DFT results

formula & symmetry & system & functional & result & experiment \\
\hline
C₂₀H₁₆Br₄FeS₈Se₈ & P-1, No. 2 & - & r2SCAN & electronic density of states near the Fermi level (within about 0.4 eV) 0.111 states/eV per atom; spin polarisation of the electronic states near the Fermi level -38.20 %; largest atomic spin magnetic moment 3.804 μ_B & - \\
Mn₃Pt intermetallic & P-4m2, No. 115 & [100] axis strained uniaxially by +0.8% & r2SCAN & electronic density of states near the Fermi level (within about 0.4 eV) 0.619 states/eV per atom; largest atomic spin magnetic moment 3.501 μ_B & unstrained Mn3Pt (phase not stated): ordered moment = 3 μB (for Mn, 77 K, atomically ordered) \\